* MgGaAs (space group C2): r2SCAN electron effective mass along b 0.18 m₀, electron effective mass along a direction 2° from the reciprocal axis c* 0.37 m₀, effective mass of electrons at an angle of 2° to the crystallographic a axis 0.84 m₀
* C$_9$H$_6$FNO$_3$S (space group P$\bar{1}$): r²SCAN+rVV10 electron effective mass along an axis tilted 5 degrees from [1$\bar{1}$$\bar{1}$] 3.5 m₀, electron effective mass along an axis tilted 24 degrees from [01$\bar{1}$] 5.8 m₀, effective mass of electrons at an angle of 8° to the crystallographic a axis 7.9 m₀
* Fe$_2$P$_5$O$_{15}$ (space group Pc): r²SCAN+U electron effective mass along a 4.5 m₀
* DyMo$_2$SbO$_9$ (space group C2/c): r2SCAN electron effective mass along an axis tilted 10 degrees from [10$\bar{1}$] 2.0 m₀, electron effective mass along b 3.3 m₀, electron effective mass along an axis tilted 3 degrees from [101] 3.4 m₀
* FeNbO3F (space group P21/m): r²SCAN+U electron effective mass along b 1.1 m₀
* Ta2Ir2SnSi (space group Pm): r2SCAN effective mass of electrons in the [101] direction 0.29 m₀, electron effective mass along b 0.33 m₀, effective mass of electrons in the [10$\bar{1}$] direction 0.33 m₀
* Sc$_3$Am(BO$_3$)$_4$ (space group C2): r2SCAN electron effective mass along a 35 m₀
* Li$_3$DyHo$_2$Te$_6$ (space group C2/m): r²SCAN+rVV10 electron effective mass along a 0.36 m₀, electron effective mass along b 0.36 m₀, effective electron mass along c* 0.49 m₀
* Rb$_3$PrTb$_2$S$_6$ (space group C2/m): r²SCAN+rVV10 electron effective mass along b 0.50 m₀, effective mass of electrons at an angle of 2° to the crystallographic a axis 0.51 m₀, electron effective mass along a direction 2° from the reciprocal axis c* 0.69 m₀
* Cs$_2$Ni$_3$Te$_4$ (space group Fmmm): r²SCAN+rVV10 electron effective mass along a 0.57 m₀, electron mass parallel to the c-axis 1.3 m₀, electron effective mass along b 1.3 m₀
* TlAuPSe2S (space group C2/m): r²SCAN+rVV10 electron effective mass along b 0.21 m₀, electron effective mass along a direction 11° from the reciprocal axis c* 0.40 m₀, effective mass of electrons at an angle of 11° to the crystallographic a axis 0.50 m₀
* Al$_2$AmSe$_4$ (space group Cccm): r²SCAN+rVV10 electron effective mass along b 0.45 m₀, electron effective mass along a 0.45 m₀, electron mass parallel to the c-axis 1.5 m₀